1. monoclinic HfO2, carbon–barium complex (C_O–Ba_Hf), charge +2, on the O site with 3 Hf at 2.04 to 2.14 Å, atom: Ba with 8 O at 2.36 to 3.18 Å, part of the defect: HSE06 ΔSCF on r2SCAN geometries (remark: such values missed their lab check, which had only other elements) Ba 3d core-level binding energy shift relative to substitutional Ba on the Hf site in charge state -2 2.12 eV